formula	space group	theory	result
Cr3Te2S2	C2/m, #12	DFT-r2SCAN	elastic constant (C11) 114 GPa; elastic constant (C12) 48.5 GPa; elastic constant (C13) 26.8 GPa; elastic constant (C22) 121 GPa; elastic constant (C23) 39.8 GPa; elastic constant (C33) 104 GPa
Na4Cd2Si3O10	C2/c, #15	DFT-r2SCAN	mean electron effective mass 0.46 electron masses
La3Pd2PtIn3	P-62m, #189	DFT-r2SCAN	mean Bader charge (La) 1.44 e; mean Bader charge (Pd) -1.31 e; mean Bader charge (Pt) -1.52 e; mean Bader charge (In) -0.06 e
K3Na2SnAs3	Cmce, #64	r²SCAN+rVV10	electron density of states mass 0.19 m_e; effective density of conduction states at 300 K 2.1e+18 per cm³; distance to the next conduction band 0.32 eV; hole mass 2.2 m_e; hole density of states mass 3.5 m_e; effective density of valence states at 300 K 1.7e+20 per cm³